Computed values

Within r2SCAN + SOC, gamma-In2Se3 (P61, no. 169) is found to have a thermopower S (undoped, T = 900 K) of -767 uV/K.
Within r2SCAN meta-GGA, Ba3HfZr2O9 (P-3m1, no. 164) is found to have a root mean square atomic displacement (O, ∥ c, 298 K) of 0.100 Å and a root-mean-square displacement of oxygen perpendicular to the c axis at 298 K of 0.100 Å.
Sn3O4 (Pbam, no. 55) was studied in r2SCAN meta-GGA, where its highest polar longitudinal optical phonon frequency equals 611 cm-1.
Cu2Al2TeSe3 (C2, no. 5) was studied in r2SCAN meta-GGA (remark: signs depend on the cell's orientation), where its electronic term of the EO tensor element r43 equals 0.51 pm/V, its electronic term of the EO tensor element r63 equals 0.50 pm/V, its electronic term of the EO tensor element r32 equals 0.51 pm/V, its electronic term of the EO tensor element r52 equals 0.50 pm/V, its electronic term of the EO tensor element r41 equals 0.50 pm/V and its electronic term of the EO tensor element r22 equals 0.57 pm/V.
Within r2SCAN+rVV10, K3Y2ScS6 (C2/m) is found to have a single-axis rms displacement u_rms (K, 298 K) of 0.118 Å, a single-axis rms displacement u_rms (Y, 298 K) of 0.085 Å, a single-axis rms displacement u_rms (Sc, 298 K) of 0.088 Å and a single-axis rms displacement u_rms (S, 298 K) of 0.090 Å.
Within r2SCAN meta-GGA, Ce3AgSiS7 (P63, no. 173) (300 K) is found to have a median group velocity of heat-carrying phonons along the direction of highest thermal conductivity of 1.7 km s⁻¹ and a median phonon lifetime (heat-carrying modes, κ_max direction) of 9.4 ps.
Pr2BiO2 (I4/mmm, no. 139) was studied in r2SCAN meta-GGA, where its shortest Pr–O distance equals 2.35 Å and its shortest Pr–Bi distance equals 3.68 Å.
P-type transport in half-Heusler HfIrBi was studied in HSE06 + SOC, where its thermoelectric power at 900 K and a carrier density of 1e+18 cm⁻³ equals -28 uV/K, its thermoelectric power at 900 K and a carrier density of 1e+19 cm⁻³ equals 23 uV/K, its thermoelectric power at 900 K and a carrier density of 1e+20 cm⁻³ equals 198 uV/K and its thermoelectric power at 900 K and a carrier density of 1e+21 cm⁻³ equals 108 uV/K.
MgHg2S3 (Imm2, no. 44) (300 K) was studied in r2SCAN+rVV10, where its cutoff frequency for 50% of the phonon heat transport in 100 nm grains equals 88 cm-1 and its cutoff frequency for 90% of the phonon heat transport in 100 nm grains equals 167 cm-1.
Within r2SCAN + SOC, electrons in In2Ge2O7 (Fd-3m) is found to have a peak thermoelectric power factor per relaxation time at room temperature of 1.9 ×10¹⁰ W/(m K² s), a peak thermoelectric power factor per relaxation time at 600 K of 5.3 ×10¹⁰ W/(m K² s) and a peak thermoelectric power factor per relaxation time at 900 K of 9.6 ×10¹⁰ W/(m K² s).
indium beta-alumina (InAl11O17) (600 K) was studied in r2SCAN meta-GGA, where its median group velocity of heat-carrying phonons along the direction of highest thermal conductivity equals 3.2 km s⁻¹ and its median phonon lifetime (heat-carrying modes, κ_max direction) equals 1.4 ps.
CaRh2P2 (I4/mmm, no. 139) was studied in r2SCAN meta-GGA, where its ħω_p equals 3.0 eV, its vF,rms equals 0.29 ×10⁶ m/s, its Allen–Dynes logarithmically averaged phonon energy equals 24 meV, its α²F(ω)/ω-weighted RMS phonon energy equals 29 meV, its EPC constant λ × second moment of the phonon energy ⟨ω²⟩ equals 490 meV² and its median phonon energy weighted by α²F(ω)/ω equals 23 meV.